{"compound": "aqueous reaction with reactants NH2OH and SiH2(OH)(SiH3) and products SiH2(OH)(ONH2) and SiH4", "system": "in pure water, 1 M undissociated molecules, continuum solvation only", "method": "r²SCAN-D4/SMD//B3LYP-D4", "remark": "checked against only a few measurements", "ΔG_rxn at 25 °C [kJ mol⁻¹]": -101.9}
{"compound": "aqueous reaction with reactants Cl2 and Si(OH)2(SiH3)2 and products SiCl(OH)2(SiH3) and SiH3Cl", "system": "in pure water, 1 M undissociated molecules, continuum solvation only", "method": "PBE0-D3(BJ)/SMD//B3LYP-D4", "remark": "checked against only a few measurements", "ΔG_rxn at 25 °C [kJ mol⁻¹]": -378.1}
{"compound": "the aqueous reaction H2O + W(O)2(OH)(NHW(O)2(OH)) → W(O)2(OH)(NH2) + W(O)2(OH)2", "system": "undissociated molecules at 1 mol/L in pure water, no explicit solvent", "method": "LC-ωPBE-D3(BJ)/SMD//B3LYP-D4", "remark": "checked against only a few measurements", "ΔG_rxn at 25 °C [kJ mol⁻¹]": -50.9}
{"compound": "reaction between H2O2 and Sc(OH)2(OScF2(H2O))(H2O) in water yielding ScF2(OOH)(H2O) and Sc(OH)3(H2O)", "system": "in pure water, 1 M undissociated molecules, continuum solvation only", "method": "r²SCAN-D4/SMD//B3LYP-D4", "remark": "checked against only a few measurements", "ΔG_rxn at 25 °C [kJ mol⁻¹]": 16.2}